Cu2HgSnS4 (space group I-42m) by PET-OMAD-S (machine-learned potential) => formation energy from the elements -0.34 eV atom⁻¹
TiAuB (space group P-3m1) by GGA-PBEsol => near-Fermi-level density of states (DOS, window half-width ≈ 0.2 eV) 0.416 states/eV per atom
tetragonal CdIr3La2Si4 (space group No. 115), at 1.5 GPa by r²SCAN => near-Fermi-level density of states (DOS, window half-width ≈ 0.2 eV) 0.543 states/eV per atom
hexagonal Al5Fe (space group No. 189), spins alternating (10-10) planes by GGA-PBEsol => near-Fermi-level density of states (DOS, window half-width ≈ 0.4 eV) 0.497 states/eV per atom, maximum local spin moment 0.000 Bohr magnetons, total energy with respect to the ferromagnetically initialised solution -0.12 meV per Fe atom
rhombohedral ZnAs2Te (space group No. 160), +1% biaxial strain in the (0001) plane, other dimensions held by LC-ωPBE => calculated minimum direct band gap 4.703 eV
monoclinic CdPb4S2Te3 (space group No. 8), at 4 GPa by PET-MAD-S 1.6 (machine-learned potential) => atomic volume 27.9 Å3/atom
cubic YSe (space group No. 216) by r²SCAN => mass per unit volume 4.305 g cm⁻³, mean nearest-neighbour distance 2.760 Å, unit cell dimension a 6.374 Å, shortest Y nearest-neighbor distance 2.760 Å
orthorhombic AgCoBa2N2 (space group No. 47) by GGA-PBEsol => formation energy from the elements -0.37 eV atom⁻¹